First-principles data

Within r²SCAN, cleavage along the (210) plane of ZrC [Fm-3m, No. 225] (interlayer spacing 1.05 Å at the cut, mixed Zr/C termination on both faces) is found to have a bonds cut per unit area of the cleavage plane of 24.2 per nm² and a longitudinal modulus along the plane normal of 460 GPa.
Within r²SCAN, cleavage along the (10-10) plane of BeO [P6₃mc, No. 186] (wurtzite-type, cleavage plane between layers spaced 1.56 Å apart, exposing beryllium and oxygen on each face) is found to have a bonds cut per unit area of the cleavage plane of 17.0 per nm² and a longitudinal modulus along the plane normal of 454 GPa.
Cleavage along the (110) plane of HfC [Fm-3m, No. 225] (interlayer spacing 1.64 Å at the cut, mixed Hf/C termination on both faces) was studied in r²SCAN, where its bonds cut per unit area of the cleavage plane equals 26.3 per nm² and its longitudinal modulus along the plane normal equals 510 GPa.